First-principles data

[TM] ReMo3S4Se4 (space group P3m1): N(E) within ~0.4 eV of E_F = 0.340 states/eV per atom